r2SCAN meta-GGA predicts that Y2BeO4 [Pnma] has an electrons per atom (filled shells, Y 4d) of 1.2, a band centre from the valence band top (filled shells, Y 4d) of -2.19 eV, an electrons per atom (filled shells, O 2p) of 5.0 and a band centre from the valence band top (filled shells, O 2p) of -1.69 eV.

r2SCAN meta-GGA predicts that Sr2Au3Sn6 [P-62m] has an energy of formation of -0.4 eV/atom.

r2SCAN meta-GGA gives SrRhGe3 [I4mm] a unscreened plasma energy of free electrons of 4.23 eV, a least unscreened plasma energy over polarisations of 4.00 eV, a lowest plasmon of 15.35 eV, a plasmonic quality −ε1/ε2 at 633 nm of 0.73, a sunlight absorbed by an opaque piece of 38 % and a daylight through a 10 nm film of 39 %.

r²SCAN+U+rVV10 predicts that Fe2SnI8 [C2/m] has a mean Bader charge (Fe) of 1.13 e, a mean Bader charge (Sn) of 0.99 e and a mean Bader charge (I) of -0.41 e.

r2SCAN meta-GGA predicts that Sr2Ir2In3Sn [Cm] has a permittivity at 633 nm (ε1) of -3.2 and a permittivity at 633 nm (ε2) of 12.

r2SCAN meta-GGA gives V2Ru3Ga [P4/mmm] a volume of 13 Å³/atom.

r2SCAN meta-GGA predicts that Pd5Pt5Au2 [P-1] has a magnetisation of 0.17 T and a spin polarisation at Fermi level of -20 %.

r2SCAN meta-GGA predicts that LiEuLuSe3 [C2/m] has an electrons per atom (filled shells, Eu 5d) of 1.4, an electrons per atom (filled shells, Eu 4f) of 6.9, a band centre from the Fermi level (filled shells, Eu 4f) of -0.14 eV, an electrons per atom (filled shells, Lu 5d) of 1.9, an electrons per atom (filled shells, Lu 4f) of 14 and a band centre from the Fermi level (filled shells, Lu 4f) of -6.18 eV.